First-principles data

AgCo$_4$Hf (space group F$\bar{4}$3m), Pb atom occupying an Ag lattice site, 1 in every 4 substituted
functional: GGA-PBEsol
density of states within about 0.4 eV of the Fermi level: 1.269 states/eV per atom
spin polarisation near the Fermi level: -51.26 %
net spin moment of the cell: 15.97 μB
largest spin moment on one atom: 1.138 μB

Ti2Ag (space group I4/mmm)
functional: SCAN+rVV10
density of states within about 0.4 eV of the Fermi level: 0.725 states/eV per atom

As$_3$Mo$_2$ (space group P$\bar{6}$m2)
functional: GGA-PBEsol
density of states within about 0.4 eV of the Fermi level: 0.298 states/eV per atom

V15Co (space group Cmmm), neutral V vacancy (site 3 of 7), 32-atom cell
functional: HISS
density of states within about 0.4 eV of the Fermi level: 0.944 states/eV per atom